At the r2SCAN meta-GGA level, SmPdGa [Pnma] shows a modulus of rigidity of 22.8 GPa, a tensile modulus of 63.4 GPa, a lateral contraction ratio ν of 0.39, a ρ_calc of 8.91 g/cm3, a hydrostatic bulk modulus of 95.8 GPa and a universal anisotropy index A^U of 1.4.
According to r²SCAN+rVV10, C8H12Cd2O11 [P-1] has a modulus of rigidity of 16.8 GPa, a tensile modulus of 43.5 GPa, a lateral contraction ratio ν of 0.30, a ρ_calc of 2.85 g/cm3, a hydrostatic bulk modulus of 30.4 GPa and a universal anisotropy index A^U of 2.3.